Relaxed structures from a DFT study of Zr on La's site next to a vacancy of O in La2O3 (P-3m1); on the O site with 4 La at a mean 2.39 Å

They can include metastable forms, forms that only their symmetry keeps from distorting, and reference structures, such as a clean host or a free molecule. Many lattices were held, and may come from another functional. Learned potentials proposed many of the starting structures, and made any amorphous part.

A supercell with the defect (47 La, 71 O and 1 Zr atoms, charge +2, net moment 1 μB), relaxed in HSE06:
119
Lattice="0 13.6321 0 11.8057 -6.816 0 0 -6.816 -12.254" pbc="T T T"
O 3.979 -6.861 -12.194
O 7.896 -6.753 -12.213
O 11.781 -6.753 -12.214
O 5.851 -3.432 -12.203
O 3.891 -0.045 -12.194
O 2.02 3.384 -12.203
La 5.975 -7.932 -10.76
La 3.915 -4.619 -10.751
La 7.814 -4.489 -10.755
La 1.895 -1.117 -10.761
La 3.955 2.197 -10.751
La 0.056 2.327 -10.755
La 11.757 -11.39 -10.722
La 9.838 -7.793 -10.729
La 5.761 -1.214 -10.725
La 9.838 -1.081 -10.728
La 7.919 2.242 -10.722
La 2.109 5.603 -10.725
O 7.952 -9.094 -10.135
O 11.724 -9.094 -10.135
O 1.924 -5.748 -10.125
O 5.901 -5.679 -10.081
O 9.838 -5.558 -10.118
O 3.828 -2.334 -10.114
O 7.83 -2.197 -10.134
O 1.969 1.137 -10.081
O 5.946 1.067 -10.125
O 4.043 4.482 -10.114
O 0.041 4.619 -10.134
O 9.838 1.132 -9.924
O 5.952 -7.951 -8.326
O 9.838 -7.856 -8.312
O 3.908 -4.58 -8.305
O 7.847 -4.504 -8.307
O 5.812 -1.182 -8.309
O 9.838 -1.162 -8.252
O 1.919 -1.134 -8.326
O 3.963 2.236 -8.305
O 0.023 2.313 -8.307
O 2.058 5.634 -8.309
O 0.015 -4.541 -8.236
O 7.855 2.275 -8.236
La 11.773 -9.085 -7.671
La 9.838 -5.596 -7.663
La 7.833 -2.233 -7.67
La 5.913 1.095 -7.652
La 7.903 4.547 -7.671
La 0.037 4.583 -7.67
La 1.957 7.911 -7.652
La 5.891 -5.683 -7.649
La 3.847 -2.307 -7.643
La 1.979 1.133 -7.649
La 9.838 1.12 -7.59
La 4.023 4.509 -7.643
O 7.871 -6.782 -6.073
O 5.915 -3.452 -6.072
O 1.981 -3.365 -6.093
O 9.838 -3.439 -6.065
O 7.813 -0.059 -6.144
O -0.001 0.034 -6.073
O 3.872 -0.022 -6.09
O 1.956 3.364 -6.072
O 5.89 3.451 -6.093
O 9.838 3.527 -6.131
O 0.058 6.757 -6.144
O 3.998 6.795 -6.09
La 9.838 -7.942 -4.708
La 7.854 -4.541 -4.702
La 0.016 2.275 -4.7
La 3.95 -4.544 -4.584
La 9.838 -1.173 -4.604
La 1.965 -1.125 -4.594
La 5.894 -1.145 -4.592
La 3.92 2.272 -4.584
La 7.849 2.294 -4.599
La 1.976 5.672 -4.592
La 5.905 5.69 -4.594
La 0.021 9.11 -4.599
O 9.838 1.122 -3.995
O 3.92 -2.268 -3.904
O 7.865 -2.304 -3.939
O 5.903 1.137 -3.942
O 1.937 1.157 -3.914
O 0.005 4.513 -3.938
O 3.95 4.548 -3.904
O 7.907 4.561 -3.939
O 11.769 4.561 -3.939
O 1.968 7.953 -3.942
O 5.934 7.974 -3.915
O 8.187 -4.718 -2.332
O 11.491 -4.717 -2.33
O 9.839 6.05 -2.336
O 7.879 2.314 -2.168
O 11.797 2.314 -2.168
O 5.939 -1.159 -2.141
O 9.838 -1.169 -2.123
O 1.931 -1.119 -2.086
O 3.898 2.249 -2.135
O 1.931 5.657 -2.142
O 5.94 5.697 -2.086
O 3.973 9.065 -2.135
La 7.887 -2.378 -1.559
La 11.79 -2.377 -1.559
La 7.959 4.616 -1.563
La 11.717 4.616 -1.563
La 3.936 -2.276 -1.508
La 5.905 1.137 -1.517
La 9.838 1.137 -1.54
La 1.862 1.174 -1.549
La 3.934 4.54 -1.508
La 1.966 7.953 -1.517
La 6.009 7.99 -1.55
Zr 9.838 -5.673 -1.361
O 11.404 -6.58 -0.146
O 9.837 -3.865 -0.145
O 6.1 -3.517 -0.137
O 1.772 3.3 -0.136
O 9.838 3.63 -0.146
O 8.271 7.053 -0.147
